hybrid DFT (HSE06) run on SrCaTi2O6 (space group R3) finished: magnetization M = 0.00 μB/atom
hybrid DFT (HSE06) run on La3ScO6 (space group R-3, #148) finished: magnetization M = 0.00 μB/atom
hybrid DFT (HSE06) run on AgCu2Ga3O6 (space group P-3m1, #164) finished: magnetization M = 0.00 μB/atom
DFT (r2SCAN) run on Ba2AuN (space group R-3m, #166) finished: magnetization M = 0.00 μB/atom